r2SCAN+rVV10 gives trigonal LuY₅Cu₆Ge₆ (P31m, No. 157) a calculated electronic band gap of 0.0 eV.